DFT results

compound  space group  system  method  work function [eV]
ScZr$_5$Ru$_4$  P4/mmm, #123  (110)-oriented surface, 9.2 Å slab  r²SCAN  4.0